DFT results

Q: What does DFT (r2SCAN) give for the neutral point defect Mo_{Ta} (site 2 of 8) in monoclinic Ta11Mo5 (Pm, #6) (32-atom cell)?
A: The DOS within ~0.4 eV of EF is 0.947 states/eV per atom.

Q: What does SOGGA give for the neutral point defect Zn_{Al} in tetragonal Zn3Al (P4/mmm, #123) (32-atom cell)?
A: The DOS within ~0.4 eV of EF is 0.292 states/eV per atom.

Task: estimate the DD-RSH-CAM result for RbClF6 (R-3).
Answer: theoretical bandgap 6.98 eV

Q: What does HISS give for a (101) slab of tetragonal Mg4ScZn5 (P4/mmm, #123) (12.8 Å film) (remark: doubtful: it includes the strain energy of another functional's geometry)?
A: The surface energy per unit area is 1.09 J/m².

Q: What does DFT-PBEsol give for trigonal Nb4Al2CN (P-3m1, #164)?
A: The formation enthalpy is -0.72 eV per atom.

Task: estimate the DFT (r2SCAN) result for monoclinic Ba2Sr2Au4As3P (C2, #5).
Answer: formation enthalpy -0.96 eV per atom

Task: estimate the MACE-MPA-0 (machine-learned potential) result for rhombohedral YFeGe2 (R-3m, #166) (remark: not the ground state; without LO-TO splitting).
Answer: highest optical phonon frequency at Γ 222 cm-1

Q: What does r2SCAN+rVV10 give for the point defect Ta_{Ti} in hexagonal TiPdSi (P-62m, #189) (1 in 9)?
A: The DOS within ~0.4 eV of EF is 0.524 states/eV per atom.

Q: What does DFT (r2SCAN) give for a (110) slab of cubic NbW2Mo (Fm-3m, #225) (11.2 Å film)?
A: The surface energy per unit area is 3.17 J/m².

Q: What does DFT (r2SCAN) give for the neutral point defect Li_{i} in monoclinic Mg3VO4 (P2/c, #13) (32-atom cell, from the pure elements)?
A: The formation enthalpy is 5.81 eV.

Task: estimate the HSE06+D3 result for a sheet of monoclinic LuSbI6 (C2, #5) (3 layers).
Answer: cleavage energy 0.12 J/m²

Task: estimate the optB88-vdW result for a neutral In vacancy in Ni3InSnS2 (R-3m) (28-atom cell).
Answer: DOS within ~0.4 eV of EF 0.487 states/eV per atom